Simulation summary

1. tetragonal Sr₃Hg₂ intermetallic (#127): PBE formation energy from the elements -0.45 eV atom⁻¹
2. monoclinic AlNbO₄(001) surface, 12.3 Å film: HSE06@PBE E_vac − E_CBM 2.80 eV
3. Sn3Se4S2 (P-1), sheet, 2 layers: PBE+D3(BJ) E_vac − E_CBM 5.24 eV
4. zinc-blende GaN(110) surface, 11.1 Å film: PBE (remark: doubtful: it includes the strain energy of another functional's geometry) γ_surf 1.90 J m-2
5. hexagonal Mg₇Al intermetallic (#187), neutral Mg vacancy (site 3 of 3), 48-atom cell: PBEsol average outward relaxation of the first-neighbor shell around the defect -0.038 Å, maximum host-atom displacement Δr_max 0.039 Å
6. Hf4Si4P2ICl (I4mm): MS2 calculated energy gap 0.00 eV
7. CdCl2-type CdBr₂, nanosheet, 3 layers: PBE+D3 calculated smallest direct gap 2.933 eV; vs measured: bulk CdBr2 (R-3m): band gap 4.47 eV
8. monoclinic LiSbSe₂(010) surface (#11), 14.4 Å film: HSE06@PBE VBM depth below vacuum 5.13 eV
9. trigonal ordered GaSe₀.₅S₀.₅ (#164), nanosheet, 1 layer: PBE+D3(BJ) (remark: doubtful) E_vac − E_CBM 3.90 eV
10. orthorhombic tungsten molybdenum vanadium sulfide WMo₂VS₈ (#44), neutral antisite S on the Mo sublattice, 24-atom cell, from the pure elements: PBE+D3(BJ) E_f 6.28 eV
11. In2GaAlP4 (Cm), (010) surface, 8.0 Å film: PBEsol VBM depth below vacuum 5.52 eV
12. tetragonal Al₃As₂Bi(100) surface (#119), 8.3 Å film: LAK VBM depth below vacuum 4.70 eV